DFT results

Ba2Pt6GeSi (C2/m); DFT (r2SCAN); bulk modulus 116 GPa
Ge1 Sn3 Zr5 (P63/mcm); DFT (r2SCAN); bulk modulus 117 GPa
C8H12CdCl2N6O6 (P-1); r²SCAN+rVV10; bulk modulus 19 GPa
Mo1 Rh6 V1 (P-6m2); DFT (r2SCAN); bulk modulus 288 GPa
La2Ru3Si (R-3m); DFT (r2SCAN); bulk modulus 140 GPa
La4PtTe3 (Cmmm); r²SCAN+rVV10; bulk modulus 58 GPa
Cr1 Cu1 Ni2 (P4/mmm); DFT (r2SCAN); bulk modulus 179 GPa
Ca1 Cu1 La1 Pt1 (Amm2); DFT (r2SCAN); bulk modulus 61 GPa